With SevenNet-0 (machine-learned potential), we obtain for NbTiO$_4$ in I$\bar{4}$m2, no. 119 (uniaxial strain ε = +2% along [001]) a volume of 12.8 Å³/atom.

With DFT-LDA, we obtain for AlKSeTe in I2$_1$2$_1$2$_1$, no. 24 (uniaxial strain ε = +1.2% along [010]) a volume of 30.6 Å³/atom.

Calculations on RuZrLiSb in F$\bar{4}$3m, no. 216 with HSE06 hybrid DFT yield a volume of 16.2 Å³/atom.

Calculations on Hg$_3$S$_2$Se in Cmc2$_1$, no. 36 with DFT (PBEsol) yield a volume of 26.5 Å³/atom.

Calculations on ordered Sc$_{0.25}$Ga$_{0.25}$Al$_{0.5}$N in P3m1, no. 156 (uniaxial strain ε = +0.5% along [0001]) with r2SCAN meta-GGA yield a volume of 11.6 Å³/atom.

With SevenNet-0 (machine-learned potential), we obtain for Ba3AlO in Pm-3m a volume of 34.2 Å³/atom.

Calculations on Y$_4$Te$_3$ in R$\bar{3}$m, no. 166 with r2SCAN meta-GGA yield a volume of 30.7 Å³/atom.

With DFT (PBEsol), we obtain for ordered Ga$_{0.5}$Al$_{0.5}$P$_{0.5}$Sb$_{0.5}$ in Pmm2, no. 25 a volume of 24.3 Å³/atom.

With DFT (PBEsol), we obtain for ScPt5Si in P4/mmm a volume of 15.4 Å³/atom.

With DFT-LDA, we obtain for Cu$_2$Cd$_2$Ca$_3$As$_4$ in P$\bar{3}$m1, no. 164 a volume of 20.5 Å³/atom.

With r2SCAN meta-GGA, we obtain for NaIBr$_2$ in P6$_3$/mmc, no. 194 a volume of 37.2 Å³/atom.

Calculations on Li3SbS3Te in R3m with r2SCAN meta-GGA yield a volume of 30.5 Å³/atom.